Computed values

[r²SCAN+rVV10 with HSE06 band edges] SnS2(0001) [P-3m1]/AuI(001) [P42/ncm]: valence offset (film less substrate) = -1.79 eV, conduction offset (film less substrate) = -1.61 eV
[r²SCAN+rVV10 with HSE06 band edges] Lu2Si2O7(010) [C2/m]/CuAlS2(101) [I-42d]: valence offset (film less substrate) = -1.84 eV, conduction offset (film less substrate) = 1.75 eV
[r²SCAN+rVV10 with HSE06 band edges] Xe(100) [Fm-3m]/CdTe(100) [F-43m]: valence offset (film less substrate) = -2.78 eV, conduction offset (film less substrate) = 2.90 eV
[r²SCAN+rVV10 with HSE06 band edges] F-43m CdTe(110) on P213 FeSi(110): valence offset (film less substrate) = -0.606 eV, conduction offset (film less substrate) = -0.770 eV
[r²SCAN+rVV10 with HSE06 band edges] Aea2 Si2CN4(100) on I-42d SiO2(110): valence offset (film less substrate) = 2.17 eV, conduction offset (film less substrate) = 0.112 eV
[r²SCAN+rVV10 with HSE06 band edges] SnO2(101) [P42/mnm]/MgI2(0001) [P-3m1]: valence offset (film less substrate) = -1.49 eV, conduction offset (film less substrate) = -2.77 eV
[r²SCAN+rVV10 with HSE06 band edges] SnO2(100) [P42/mnm]/Sr2Nb2O7(010) [Cmc21]: valence offset (film less substrate) = -0.376 eV, conduction offset (film less substrate) = -1.58 eV
[r²SCAN+rVV10 with HSE06 band edges] Fm-3m CsH(100) on P-3m1 Ge2Sb2Te5(0001): valence offset (film less substrate) = 0.0821 eV, conduction offset (film less substrate) = 2.97 eV